Q: What does r2SCAN molecular dynamics give for the recoil ejection of SiCl from the surface of Cl-terminated Si(100)-(2×1) (one Cl per dimer atom) (kick 25° from the outward normal at a random open azimuth to the whole SiCl group, which has 3 Si-Si bonds to the surface and whose Si lies 1.94 Å below the highest atom, 1.18 nm² cell at 0 K) (remark: not checked against measurements)?
A: The estimated outward kinetic energy E<sub>k</sub> retained by SiCl after ejection by a recoil of 9.442 eV is 0.34 eV and the estimated outward kinetic energy E<sub>k</sub> retained by SiCl after ejection by a recoil of 9.961 eV is 1.27 eV.